DFT results

We ran r²SCAN on cubic CrSbSe in P2_13 and found that its a-axis lattice constant is 6.403 angstrom.
When the (10-10) face of rhombohedral CoAlF6 in R-3 (4.3 Å film) is calculated with HSEsol (remark: doubtful: this k-mesh is coarse for a metal), the EA is 7.83 eV.
When Co2Pt3NiCu2 in P-1 is calculated with GGA-PBEsol, the N(E) within ~0.4 eV of EF is 0.890 states/eV per atom, the spin polarisation in the vicinity of the Fermi level is -51.22 % and the maximum spin magnetic moment on a single atom is 1.879 μ_B.
We ran HSE12s on the (010) face of orthorhombic Zr3Ti2N5 in Immm (4.4 Å film) (remark: doubtful: it includes the strain energy of another functional's geometry) and found that its surface energy is 1.55 J m⁻².
When a neutral vacancy on the O sublattice (VO) in a sheet of CaOCl (24-atom cell, from the pure elements) is calculated with MS0 (remark: doubtful: it includes the strain energy of another functional's geometry), the E_f is 1.22 eV.
We ran AM05 on Bi substituting for Te (next to 4 Cd) in Cd2Zn2SeTe3 in P-4m2 (1 in 12) (remark: doubtful) and found that its net spin magnetization integrated over the cell is 0.295 μ_B and its maximum spin magnetic moment on a single atom is 0.079 μ_B.
When the (001) surface of V4CuTe8 in F-43m (5.4 Å film) is calculated with GGA-PBEsol, the magnetization M is 0.29 μ_B/atom.
When a neutral vacancy on the Ca sublattice (VCa) in tetragonal Ca2RhPd3Ge4 in P-4m2 (40-atom cell, from the pure elements) is calculated with GGA-PBEsol, the E_f is 3.30 eV.
We ran GGA-PBEsol on Ge substituting for Bi in CsLi2BiBr6 in R-3 (1 in 4) and found that its net spin magnetization integrated over the cell is 1 μ_B and its maximum spin magnetic moment on a single atom is 0.234 μ_B.
When In replacing Ag (InAg) in tetragonal LaPd4Ag2 in I4/mmm (1 in 8) is calculated with r²SCAN, the substitution energy E_sub is -1.27 eV.
We ran GGA-PBEsol on Pt replacing Pd (PtPd) in tetragonal Pd2AuCu3 in P4/mmm (1 in 8) and found that its substitution energy E_sub is -0.01 eV.
We ran HSE on Ni replacing Co (NiCo) in cubic Ta3Co in Pm-3n (1 in 8) and found that its N(E) within ~0.4 eV of EF is 0.506 states/eV per atom.
When a neutral vacancy on the W sublattice (VW) (site 2 of 2) in monoclinic CuInW2O8 in P2 (24-atom cell) is calculated with HSE, the theoretical widest band gap in the vicinity of the Fermi level is 1.688 eV, the theoretical energy of the lowest unoccupied state relative to the highest occupied state is 0.810 eV, the net spin magnetization integrated over the cell is 4 μ_B and the maximum spin magnetic moment on a single atom is 0.968 μ_B.
We ran HSE on the (100) face of tetragonal KLi2SbSe4 in I-42m (10.5 Å film) and found that its average nearest-neighbor distance ⟨dNN⟩ is 2.610 angstrom, its slab thickness between the outermost nuclei is 9.952 angstrom and its shortest interatomic distance is 2.455 angstrom.
When Bi replacing vanadium (Bi_V) in A15 V3Co (1 in 24) is calculated with r²SCAN+rVV10, the substitution energy E_sub is 2.27 eV.
When the (11-20) surface of LaHfSbO6 in P312 (10.8 Å film) is calculated with GGA-PBEsol, the E_vac − E_VBM is 6.84 eV.
We ran GGA-PBEsol on Ni replacing Ga (NiGa) in hexagonal Ti2GaN in P6_3/mmc (1 in 8) and found that its substitution energy E_sub is 1.15 eV.
When the (10-10) face of hexagonal Ca3ZnAl3Sn2 in P-62m (12.6 Å film) is calculated with r²SCAN+SOC (remark: doubtful: it includes the strain energy of another functional's geometry), the surface energy is 0.80 J m⁻².
We ran LDA on the (101) face of tetragonal Au2Sn in I4/mmm (13.6 Å film) (remark: doubtful: it includes the strain energy of another functional's geometry) and found that its surface energy is 0.83 J m⁻².
We ran HSEsol on monoclinic CaAu8Al4 in C2/m and found that its N(E) within ~0.4 eV of EF is 0.263 states/eV per atom.
We ran HSE on N replacing O (NO) in a sheet of CrOCl (25% N) and found that its theoretical widest band gap in the vicinity of the Fermi level is 1.722 eV, its theoretical energy of the lowest unoccupied state relative to the highest occupied state is 1.168 eV, its net spin magnetization integrated over the cell is 11 μ_B and its maximum spin magnetic moment on a single atom is 2.835 μ_B.
When the (100) face of monoclinic Cs2PbBr4 in C2/m (18.7 Å film) is calculated with LDA (remark: doubtful: it includes the strain energy of another functional's geometry), the surface energy is 0.16 J m⁻².
We ran HSE12 on the (100) face of tetragonal Mg3MnO4 in I4/mmm (6.4 Å film) (remark: not the ground state; doubtful: this k-mesh is coarse for a metal) and found that its EA is 1.45 eV.
When orthorhombic HMgOF in Pmn2_1 is calculated with GGA-PBEsol, the enthalpy of formation is -2.49 eV/atom.